Computed values

Crystal	Symmetry	System	Theory	Remark	Result
AgInSe2 (silver indium selenide)	R-3m	Cd-for-In substitution (Cd_In), 1 out of 7	PBEsol	-	electronic density of states near the Fermi level (within about 0.4 eV) 0.390 states/eV per atom
Al13Mn4Si4	I-4m2	Cu-for-Mn substitution (Cu_Mn), 1 out of 8	PBEsol	-	electronic density of states near the Fermi level (within about 0.4 eV) 0.462 states/eV per atom; net magnetic moment of the simulation cell (spin only) 0.000 μ_B; largest local magnetic moment (spin contribution) 0.000 μ_B
Fe4MgMo	F-43m	neutral Mo antisite on the Fe site (Mo_Fe), 24-atom supercell	r²SCAN+rVV10	doubtful	electronic density of states near the Fermi level (within about 0.4 eV) 0.644 states/eV per atom; spin polarisation in the vicinity of the Fermi level 19.44 %; net magnetic moment of the simulation cell (spin only) 29.11 μ_B; largest local magnetic moment (spin contribution) 2.483 μ_B
Al2LaPtRh	P4/nmm	neutral La vacancy (V_La), 30-atom supercell	r2SCAN	-	electronic density of states near the Fermi level (within about 0.4 eV) 0.496 states/eV per atom
AlGa6La	P4/mmm	neutral H interstitial (H_i), 32-atom supercell	r2SCAN	-	electronic density of states near the Fermi level (within about 0.4 eV) 0.322 states/eV per atom
Nb7ReRh8	I4/mmm	middle one of the dopant pairs	r2SCAN	-	electronic density of states near the Fermi level (within about 0.4 eV) 0.727 states/eV per atom
Al4Co3Cu	P4/mmm	neutral Cu antisite on the Al site (Cu_Al) (8-fold site), 32-atom supercell	MS-B86bl	-	electronic density of states near the Fermi level (within about 0.4 eV) 0.368 states/eV per atom
Ge7Ir5	I4mm	neutral Ir antisite on the Ge site (Ir_Ge) (site 3 of 3), 36-atom supercell	r2SCAN	-	electronic density of states near the Fermi level (within about 0.4 eV) 0.361 states/eV per atom
CuNi3Ru4	P2/m	-	r2SCAN	-	electronic density of states near the Fermi level (within about 0.4 eV) 1.247 states/eV per atom
As2PTe3Y6	P-1	-	HSE06	-	electronic density of states near the Fermi level (within about 0.4 eV) 0.295 states/eV per atom
C7Mo3Nb2W2	P3m1	P-for-C substitution (P_C) (site 1 of 7), 14.3% P-doped	SCAN+rVV10	-	electronic density of states near the Fermi level (within about 0.4 eV) 0.320 states/eV per atom
Hf5Co2Au	I4/mcm	-	AM05	-	electronic density of states near the Fermi level (within about 0.4 eV) 1.011 states/eV per atom
C3HfNTi3	R3m	Pb-for-Ti substitution (Pb_Ti) (site 2 of 3), 16.7% Pb-doped	PBEsol	-	electronic density of states near the Fermi level (within about 0.4 eV) 0.278 states/eV per atom
rock-salt indium arsenide	-	neutral Fe interstitial (Fe_i), 32-atom supercell	HSE06	-	electronic density of states near the Fermi level (within about 0.4 eV) 0.380 states/eV per atom; spin polarisation in the vicinity of the Fermi level 9.59 %; net magnetic moment of the simulation cell (spin only) 4.075 μ_B; largest local magnetic moment (spin contribution) 3.198 μ_B
AgAl2Co	I-4m2	Cu-for-Co substitution (Cu_Co), 1 out of 9	PBEsol	-	electronic density of states near the Fermi level (within about 0.4 eV) 0.398 states/eV per atom
As4HfLa4O4Ru2Zr	I-42m	-	TM	-	electronic density of states near the Fermi level (within about 0.4 eV) 0.276 states/eV per atom; ΔH_mix relative to La2ZrRuAs2O2 (P-4m2) and La2HfRuAs2O2 (P-4m2) -0.105 meV/atom